WC predicts that the (100) surface of BiInSe3 (Pnma) (14.7 Å film) (remark: doubtful: it includes the strain energy of another functional's geometry) has a surface energy γ of 0.37 J m-2.

rev-vdW-DF2 predicts that the (11-20) surface of SrCu2Sn (P63/mmc) (8.8 Å film) has a surface energy γ of 0.86 J m-2.

DFT-r2SCAN predicts that the PtSi (110) surface (I4/mcm) (11.6 Å film) has a surface energy γ of 0.95 J m-2.

DFT-PBEsol gives the ZrCa<sub>2</sub>O<sub>4</sub> (010) surface (Pbam) (19.6 Å film) a surface energy γ of 1.16 J m-2.

MACE-MPA-0 (machine-learned potential) gives the Al<sub>2</sub>Ir<sub>3</sub>Mn (10-10) surface (P-3m1) (3.7 Å film) a surface energy γ of 2.30 J m-2.

SevenNet-l3i5 (machine-learned potential) predicts that the (11-20) surface of BaMnWO6 (P312) (7.6 Å film) has a surface energy γ of 0.84 J m-2.

HISS gives the PtTe (101) surface (P4<sub>2</sub>/mmc) (13.6 Å film) (remark: doubtful: it includes the strain energy of another functional's geometry) a surface energy γ of 0.68 J m-2.

DFT-PBEsol predicts that the InRh<sub>3</sub> (100) surface (Pmmn) (4.5 Å film) has a surface energy γ of 1.56 J m-2.